{"formula": "SiC", "sg": "P6₃mc, #186", "case": "Bi_Si at a single Shockley stacking fault (1SSF) of type (4,2) on (0001), 6H polytype, Zhdanov notation read towards the Si face, charge state +1", "xc": "HSE06 on r²SCAN geometries", "remark": "not checked against measurements", "dopant segregation energy at the site closest to the fault plane, taken from the side of the polar fault with the lower dopant energy, negative values meaning segregation is favored [eV]": 0.075, "dopant segregation energy at the most favorable site near the fault, taken from the side of the polar fault with the lower dopant energy, negative values meaning segregation is favored [eV]": 0.018}
{"formula": "the reaction SiH2Cl* → SiHCl* + H* on Si-terminated TiSi(210) (axes b < c < a)", "xc": "r²SCAN+rVV10//rev-vdW-DF2", "remark": "the same calculation in rev-vdW-DF2 missed its lab check", "activation barrier relative to the adsorbed reactant [eV]": 0.31}
{"formula": "hydroxylated β-Ga₂O₃(010) surface (5.8 terminal OH nm⁻², 5.8 bridging OH nm⁻²) after substitution of Br for 8.7 OH nm⁻²", "case": "reaction OH(surface) + 1/2 Br2(g) → Br(surface) + 1/2 O2(g) + 1/2 H2(g), 1.37 nm^2 surface supercell", "xc": "r²SCAN+rVV10", "remark": "not checked against measurements; a rebuilt layer, which a real surface needn't reach", "ΔEr averaged over coverage from 0 to this value [eV]": 1.75}
{"formula": "single gas-phase pair of neutral Sr and Cs atoms", "case": "CM-frame energies, classical scattering off the repulsive wall of the lowest electronic state found", "xc": "scalar-relativistic LDA", "remark": "not checked against measurements", "cross section for momentum transfer at an energy of 100 eV [Å²]": 6.09, "cross section for momentum transfer at an energy of 300 eV [Å²]": 3.62, "cross section for momentum transfer at an energy of 1000 eV [Å²]": 1.90, "cross section for momentum transfer at an energy of 3000 eV [Å²]": 1.01}
{"formula": "free-standing TiO₂(001) thin film (rutile, P42/mnm, 10 cation layers)", "case": "(2×2) surface cell, 4 × (O → NH) substitution per face per 84 Å²", "xc": "one-shot HSE06 on r²SCAN+rVV10 orbitals and geometries", "remark": "not checked against measurements; sensitive to the arrangement of H; the k-mesh can miss a band edge", "ionization energy averaged over both surfaces [eV]": 6.11}
{"formula": "SO₂ on H-terminated Si₀.₅Ge₀.₅(100)-(2×1), with one H per dimer atom", "case": "molecularly adsorbed at 0.82 per nm²", "xc": "RPBE-D3//r²SCAN+rVV10", "remark": "not checked against measurements; one random arrangement of the alloy", "energy of adsorption, negative when adsorption is favorable [eV]": -0.22}
{"formula": "bcc Ca", "xc": "RPBE", "remark": "not checked against measurements; the lattice has imaginary phonons at 295 K in one or more functionals", "resistivity–mean free path product, constant-λ approximation [×10⁻¹⁶ Ω m²]": 12.0}
{"formula": "low-density a-InGaZnO₄ (ρ = 5.24 g/cm³)", "case": "O atom (bonded to 1 In, 1 Ga and 1 Zn at 1.86 to 2.21 Å), defect-free, melt-quenched sample 5", "xc": "r²SCAN with semicore states", "remark": "such values missed their lab check; a learned potential made the glass", "nuclear quadrupole coupling constant C_Q of ¹⁷O [MHz]": 5.29}
{"formula": "monoclinic (P21/c) Hf0.5Zr0.5O2 with Al on 18.8% of the cation sites and compensating vacancies on 4.69% of the O sites", "case": "stress-free, one quasi-random Hf13Zr13Al6O61 cell", "xc": "r²SCAN+rVV10", "remark": "not checked against measurements", "E − E_Pca2_1 [meV per formula unit]": -64.8}
{"formula": "single gas-phase pair of neutral Se and Mo atoms", "case": "lowest-energy spin-unrestricted solution found", "xc": "scalar-relativistic PBE0", "remark": "unlike r2SCAN's", "net number of unpaired electrons at 0.3 Å": 2, "net number of unpaired electrons at 1.4 Å": 2, "net number of unpaired electrons at 1.5 Å": 2, "net number of unpaired electrons at 1.6 Å": 2}
{"formula": "free-standing (001) slab of polar orthorhombic (Pca21) ZrO₂ with 8 cation layers", "case": "[001] polar axis, 1×2 in-plane supercell, 1 extra O²⁻ on the positive surface and 1 missing from the negative surface per 53 Å²", "xc": "r²SCAN+rVV10", "remark": "not checked against measurements", "bulk-normalized polar displacement at the slab center (component along the bulk polarization) [%]": 111, "absolute in-plane polar displacement of the cations with respect to the anions at mid-film [Å]": 0.011, "cation off-centring towards the positive face, measured relative to the anions at the film centre [Å]": 0.319}
{"formula": "pristine Mo(110)", "case": "reaction Mo(PhEt)2 → C16H19Mo* + H* (by C-H scission; Mo(PhEt)2 = bis(ethylbenzene)molybdenum) at a full inhibitor layer of ethanol (bound by EtOH → C2H5O* + ½ H2; 5.9 per nm²), simulation cell cross-section 1.54 nm²", "xc": "optB88-vdW//r²SCAN+rVV10", "remark": "not checked against measurements", "ΔE, separated reactants → adsorbed products [eV]": -0.33}